[r2SCAN+rVV10] InPSe2S2(1 0 -1) [C2, monoclinic], top layer a half-occupied layer of Se, then S: surface energy γ = 0.41 J m-2
[r2SCAN+rVV10] yellow TlI(1 1 1), top layer I, then Tl: surface energy γ = 0.33 J m-2
[r2SCAN+rVV10] chalcopyrite ZnGeSb2(1 0 1), top layer a half-occupied layer of Sb, then Zn, Sb and Ge: surface energy γ = 0.77 J m-2
[r2SCAN] MgTi3N4(1 1 0) [Cmmm, orthorhombic], top layer a half-occupied layer of MgTi, then 2 N: surface energy γ = 2.84 J m-2